Calculated properties

AuSbW2O8 (P2)
functional: MACE-MPA-0 (machine-learned potential)
remark: without LO-TO splitting
highest-frequency Γ mode without LO–TO splitting: 795 cm⁻¹

Li3Hg (Fm-3m), +0.8% biaxial strain in the (110) plane
functional: GGA-PBEsol
theoretical band gap Eg: 0.00 eV

HfZrGeTiO8 (I-4)
functional: GGA-PBEsol
static dielectric constant ε0: 24.0

Cd5Zn3SSe7 (R3m)
functional: Stillinger-Weber (force field)
remark: without LO-TO splitting
highest-frequency Γ mode without LO–TO splitting: 367 cm⁻¹

Cd3S2Se (P3m1)
functional: PET-OMAD-S (machine-learned potential)
formation energy: -0.60 eV/atom

GeSb2Te4, nanosheet, +1.5% biaxial strain in its plane
functional: HSE06@PBE
remark: doubtful
E_vac − E_CBM: 4.75 eV

fluorite-type BaCl2, +1.5% uniaxial strain along [001], other dimensions held
functional: HSE06@PBE
theoretical min. direct gap: 6.808 eV

In4TeSSe2, sheet
functional: r²SCAN
remark: doubtful
E_vac − E_CBM: 4.29 eV

3C-SiC
functional: GGA-PBEsol
ΔE relative to P3m1: 0.74 meV per atom

YbZrS2F2 (P4mm)
functional: GGA-PBEsol
remark: 4f levels left out
theoretical band gap Eg: 0.00 eV

B3N2P (C2/m)
functional: rev-vdW-DF2
formation energy: -0.58 eV/atom

MgTiO3 (I4/mcm), on the lattice of MgHfO3
functional: GGA-PBE
mean NN distance: 2.106 Å
average Ti-site bond length (6 nearest neighbors): 2.037 Å

Rb6MnO4 (P63mc)
functional: PBE+U
net spin moment: 0.00 Bohr magnetons per atom

SnPtS4 (P-3m1)
functional: GGA-PBEsol
hole effective mass (harmonic mean over directions): 1.070 mₑ

LaY2ScO6 (P3m1)
functional: GGA-PBE
volume per atom: 13.8 A^3/atom

Cd2SeTe (P-4m2)
functional: PBE+SOC
softest optical mode frequency at q = 0 (negative if unstable): 27.81 cm⁻¹